First-principles data

Task: estimate the r2SCAN+rVV10 result for a thin-film AlN(0001) capacitor (wurtzite phase, SrO-terminated SrIrO3(001) electrodes, short-circuited) (8 cation planes thick, cubic perovskite SrIrO3 strained to fit the film, abrupt single-domain model, at the interface that the polarization points toward) (remark: not checked against measurements; an electrode reconstructed).
Answer: areal density of contacts from the film's Al to the electrode's O 8.0 per nm², shortest length of contacts from the film's Al to the electrode's O 1.70 Å, mean length of contacts from the film's Al to the electrode's O 1.77 Å, areal density of contacts from the film's Al to the electrode's Sr 10.7 per nm², shortest length of contacts from the film's Al to the electrode's Sr 3.53 Å and mean length of contacts from the film's Al to the electrode's Sr 3.62 Å

Q: What does r2SCAN+rVV10 give for a thin-film Al0.67Sc0.33N(0001) capacitor (wurtzite phase, SrO-terminated SrIrO3(001) electrodes, short-circuited) (8 cation planes thick, ordered alloy with zigzag chains of the rarer cation, cubic perovskite SrIrO3 strained to fit the film, single domain, polarity named as it started, at the interface that the polarization points away from) (remark: not checked against measurements; the electrode is strained by up to 5.1%; the film didn't stay uniform, so its phase and any polarization are only the starting ones; an electrode reconstructed; an interface reacted; the film reconstructed here)?
A: The areal density of contacts from the film's Al to the electrode's O is 2.4 per nm², the shortest length of contacts from the film's Al to the electrode's O is 1.73 Å, the mean length of contacts from the film's Al to the electrode's O is 1.74 Å, the areal density of contacts from the film's Sc to the electrode's O is 2.4 per nm², the shortest length of contacts from the film's Sc to the electrode's O is 1.89 Å and the mean length of contacts from the film's Sc to the electrode's O is 1.91 Å.

Q: What does r2SCAN+rVV10 give for a short-circuited SrRuO3/PbTiO3/SrRuO3 (001) capacitor with a tetragonal P4mm film and SrO-terminated electrodes (17 cation planes thick, ending in TiO2, cubic perovskite SrRuO3 strained to fit the film, abrupt single-domain model, with Al in place of all the outermost cations at its top interface, polarized toward the top interface, at the interface that the polarization points toward) (remark: not checked against measurements)?
A: The areal density of contacts from the film's Al to the electrode's O is 6.6 per nm², the shortest length of contacts from the film's Al to the electrode's O is 1.88 Å, the mean length of contacts from the film's Al to the electrode's O is 1.88 Å, the areal density of contacts from the film's O to the electrode's Sr is 26.6 per nm², the shortest length of contacts from the film's O to the electrode's Sr is 2.69 Å and the mean length of contacts from the film's O to the electrode's Sr is 2.69 Å.

Task: estimate the r2SCAN+rVV10 result for a thin-film AlN(0001) capacitor (wurtzite phase, VO2-terminated SrVO3(001) electrodes, short-circuited) (8 cation planes thick, cubic perovskite SrVO3 strained to fit the film, abrupt single-domain model, at the interface that the polarization points toward) (remark: not checked against measurements; an electrode reconstructed).
Answer: areal density of contacts from the film's Al to the electrode's O 12.0 per nm², shortest length of contacts from the film's Al to the electrode's O 1.76 Å, mean length of contacts from the film's Al to the electrode's O 1.81 Å, areal density of contacts from the film's Al to the electrode's V 16.0 per nm², shortest length of contacts from the film's Al to the electrode's V 2.82 Å and mean length of contacts from the film's Al to the electrode's V 2.98 Å